Simulation summary

Crystal & Space group & Functional & Volume [Å³/atom] \\
\hline
Si$_2$GeO$_6$ & C2, #5 & LDA & 11.8 \\